Computed values

Crystal, System, Theory, "Wiberg bond order, B–carboxyl O (minimum)", Highest Wiberg bond index for coordination of the ligand's carboxyl oxygen to boron, B–OH Wiberg bond index, Boron–water Wiberg bond order (WBO)
[B(C₂H₃O₂)₂(OH)(H₂O)] in aqueous solution, "tetrahedral, singlet, ligand bound by 2 carboxyl O; ligand, in any protonation state: acetate", ωB97M-V/SMD//B3LYP-D4 with no outer waters, 0.72, 0.73, 0.94, 0.56